First-principles data

HCOOH(a) → HCO(a) + OH(a) on oxygen-precovered ruthenium (0001) at 5.9 O nm⁻², 1.02 nm² surface supercell / RPBE//rev-vdW-DF2 (remark: the barrier may be too high, as the path starts above the reactants' lowest state; any barrier to entering the layer is left out) / energy of the transition state relative to the gas-phase reactant: 0.90 eV